DFT results

- SrNiSn2Pb in Imm2, orthorhombic: OFR2 (remark: doubtful: it includes the strain energy of another functional's geometry) energy relative to the composition-weighted average of SrNiPb3 and SrNiSn3 in their I4mm forms 8.022 meV atom⁻¹